First-principles data

r2SCAN+U run on LiMn₂FeO₄ in #121 finished: gain of the lowest order found, collinear or not, over the try's own = 4.5 meV per magnetic atom, gain of a non-collinear order with the crystal held = 4.0 meV per magnetic atom, angle between the nearest spins that lie on no one line = 140 °, gain of a non-collinear order over the lowest collinear one = 4.5 meV per magnetic atom, gain of a non-coplanar order over the lowest flat or collinear one = 0.0 meV per magnetic atom, lead of the lowest order, collinear or not, over parallel spins = 244 meV per magnetic atom